Calculated properties

Compound & Symmetry & System & measured & Theory & Remark & Result \\
\hline
monoclinic Pd$_{8}$Cd$_{5}$Au$_{3}$Bi$_{2}$ & Cm, monoclinic & - & - & MACE-MPA-0 (machine-learned potential) & - & cell volume per atom 18.5 Å³ per atom \\
orthorhombic Sr$_{2}$Ta$_{2}$O$_{7}$ & Cmcm, orthorhombic & scandium atom occupying a strontium lattice site (6-fold site), 25% Sc doping & undoped Sr2Ta2O7 (Cmcm): band gap 4.6 eV (powder) & HLE16 & - & calculated max. energy gap near E$_{F}$ 2.687 eV; calculated highest occupied to lowest unoccupied eigenvalue gap 0.000 eV \\
monoclinic Ba$_{4}$In$_{2}$O & P2$_{1}$/m, monoclinic & sulfur atom occupying an oxygen lattice site, substituted fraction x = 1/4 & - & r2SCAN & - & DOS within ~0.4 eV of E$_{F}$ 0.704 states/eV per atom \\
trigonal Ta$_{3}$TiV$_{2}$C$_{6}$ & P3m1, trigonal & neutral titanium-on-tantalum antisite (site 1 of 3), 48-atom cell, μ$_{i}$ = μ$_{i}$(pure element) & - & MS0 & doubtful: it includes the strain energy of another functional's geometry & formation energy E$_{f}$ -1.12 eV \\